## monoclinic gallium oxide, point defect Se_O, charge +1, spin 1/2, on the O site with 3 Ga at a mean 1.91 Å, about C1 symmetry, nucleus: Ga with 3 O at 1.81 to 1.83 Å and 1 Se at 2.32 Å, 2.32 Å from the atom with the most spin
DFT-HSE06 results
remark: this charge is never the stable one; the isotropic part lacks core polarization
gallium-69 hyperfine parameter along the principal axis of weakest coupling: -39.0 MHz
gallium-69 hyperfine parameter along the principal axis of second-strongest coupling: -40.5 MHz
principal value of A(⁶⁹Ga) with the greatest magnitude: -43.9 MHz